First-principles data

brookite TiO$_2$:Al (2 Al_Ti + 1 V_O per 16 f.u.), one SQS realization, zero-stress geometry, s.g. P1 by r²SCAN+rVV10 (remark: not checked against measurements; the brookite cell's phonons weren't tested) → smallest of the lattice parameters a, b and c 5.106 Å, length of the intermediate cell axis 5.433 Å, longest unit-cell edge 9.138 Å, V per formula unit 31.69 Å3, largest displacement magnitude u$_{max}$ from ideal positions 0.39 Å
GdScO$_3$ in its ilmenite form, space group R$\bar{3}$, zero stress by r²SCAN+rVV10 (remark: not checked against measurements; the ilmenite-type cell's phonons weren't tested) → smallest of the lattice parameters a, b and c 5.563 Å, length of the intermediate cell axis 5.563 Å, longest unit-cell edge 14.742 Å, V per formula unit 65.84 Å3, largest displacement magnitude u$_{max}$ from ideal positions 0.12 Å